r2SCAN+rVV10 predicts that the reaction Hf* + F* + Hacac(g) → Hf(acac)* + HF(g) at a top Hf atom (originally bonded to 5 F and 1 O) on amorphous HfO2 with 6.7 F/nm² (1.19 nm^2 surface supercell) (remark: not checked against measurements; a state may be metastable; one patch of a glass that a learned potential made; the surface is metastable, as it has a lower form) has a ΔE_uptake of the ligand of -0.44 eV.
HISS gives a C dangling bond (backed by three Si) near the interface of SiO2 on the polar faces of 4H-SiC (1.0 Å into the 4H-SiC from interface 2, the C face, (000-1), of 4H-SiC against SiO2) (remark: one site in one model; the same calculation in HSE06 failed its lab check) a thermodynamic charge-state transition energy (0/-1) measured from the valence band top of 4H-SiC of 2.20 eV.
harmonic transition-state theory on r2SCAN+rVV10//rev-vdW-DF2 gives the elementary step Mo(OH)* → MoO* + H* on β-Mo2N(001) (Mo/N termination) (remark: the same calculation in rev-vdW-DF2 missed its lab check on barriers) a log10 k_fwd (s⁻¹) at 200 °C of 0.4, a log10 k_fwd (s⁻¹) at 300 °C of 2.3, a log10 k_fwd (s⁻¹) at 400 °C of 3.6 and a lg(k_rev/s⁻¹) at 300 °C, site-normalised, unit coverages of -0.7.
RPBE ΔSCF on r2SCAN+rVV10 geometries predicts that a surface Rh atom (bonded to H and 9 Rh; level with the adsorbate-free surface's top heavy atom; one of 2 alike) beside reacted HCOOH (split into CHO2 (on Rh) and H (on Rh)) on bare Rh(111) surface (surface coverage 1.01 nm⁻²) (remark: other products may be lower) has a Rh 3d5/2 BE (vs. EF, one-point calibration to experiment) of 306.73 eV and a binding energy offset of the rhodium 3d5/2 photoemission peak from the substrate's own peak of -0.49 eV.